formula; symmetry; system; theory; result; experiment
CrPC; R-3m; under 2 GPa; rev-vdW-DF2; "a 2.625 Å; c-axis lattice parameter 32.08 Å; ρ 4.944 g/cm3; average nearest-neighbor distance 2.057 Å; shortest C–X distance (X in the first shell) 1.577 Å; d_max from C to its first coordination shell 1.577 Å"; -
ScGaO₃; C2/m; -; r2SCAN meta-GGA; theoretical smallest direct gap 4.629 eV; -
LiBiO₃; R-3c; -; HSE06@PBE; theoretical electronic band gap 1.5 eV; LiBiO3 (Pccn): optical gap 1.7 eV (diffuse reflectance)
SnSiO₄; C222₁; -; optB88-vdW; conduction-band effective mass 0.55 m₀; -